r2SCAN meta-GGA predicts that Sr2Cu3ZnSn4 [P-4m2, tetragonal] has a Sr 4d projected DOS at the Fermi level (states/eV per Sr atom) of 0.33, a Cu 3d projected DOS at the Fermi level (states/eV per Cu atom) of 0.13, a Zn 3d projected DOS at the Fermi level (states/eV per Zn atom) of 0.013, a Sn 5s projected DOS at the Fermi level (states/eV per Sn atom) of 0.057 and a Sn 5p projected DOS at the Fermi level (states/eV per Sn atom) of 0.52.
HSE06 hybrid DFT predicts that NaCdInCl6 [P-31c, trigonal] has a computed Eg of 4.9 eV.
r2SCAN meta-GGA gives Hf4CuSi3 [Pmm2, orthorhombic] a bulk modulus of 156 GPa.
r2SCAN meta-GGA predicts that Y8PdGa2 [C2/m, monoclinic] has a hyperbolic bandwidth of 0.00 eV and a mean interband ε″ (800–2500 nm) of 35.
r2SCAN meta-GGA gives Fe2MnSi [P4/mmm, tetragonal] a hyperbolic bandwidth of 0.00 eV and a mean interband ε″ (800–2500 nm) of 46.
r2SCAN meta-GGA predicts that MgAu5Zn6 [Immm, orthorhombic] has an imaginary part of the interband dielectric function at 0.5 eV of 142, an imaginary part of the interband dielectric function at 0.75 eV of 65, an imaginary part of the interband dielectric function at 1 eV of 32, an imaginary part of the interband dielectric function at 1.25 eV of 23, an imaginary part of the interband dielectric function at 1.5 eV of 21 and an imaginary part of the interband dielectric function at 2 eV of 16.
r2SCAN meta-GGA gives YMn3Si2 [C2/m, monoclinic] an elastic constant C44 of 73.1 GPa, an elastic constant C55 of 73.4 GPa, an elastic constant C66 of 86.8 GPa, an elastic constant C15 of -17.2 GPa, an elastic constant C25 of 17.5 GPa and an elastic constant C35 of 11.0 GPa.
r2SCAN meta-GGA predicts that CuGa2Se4 [I-42m, tetragonal] has an imaginary part of the interband dielectric function at 3 eV of 2.1 and an imaginary part of the interband dielectric function at 5 eV of 9.1.
r2SCAN meta-GGA gives V6CrAl [Pm-3, cubic] a modulus of rigidity of 78.9 GPa, a Young's modulus of 204 GPa, a negative ratio of transverse to axial strain of 0.30, a density of 5.98 g/cm^3, an inverse volume compressibility of 166 GPa and a universal elastic anisotropy (AU) of 0.08.
r2SCAN meta-GGA predicts that Sr2AuGe [P2_1/m, monoclinic] has a formation energy from the elements of -0.7 eV atom⁻¹.
r2SCAN meta-GGA gives Ca3LaPt8 [P3m1] an unscreened free-carrier plasma energy ħω_p of 2.88 eV, a smallest principal value of unscreened ħω_p of 2.11 eV, a −Re(ε)/Im(ε) at a wavelength of 633 nm of 0.15, a solar absorptivity of the opaque material of 42 %, a T_lum (film thickness 10 nm) of 26 % and a hyperbolic bandwidth of 0.00 eV.
r2SCAN meta-GGA gives PtIn6Ge2O9 [Fm-3m, cubic] a splitting of the top two valence bands of 0.00 eV.